DFT results

Within DFT-PBEsol, the (11$\bar{2}$0) face of CoPt$_2$Cu$_2$ in R3m (slab thickness = 4.0 Å) is found to have an average distance from each atom to its closest neighbor of 2.466 Å, a slab thickness d between the centres of the outermost atoms of 2.658 Å and a shortest interatomic distance d$_{min}$ of 2.155 Å.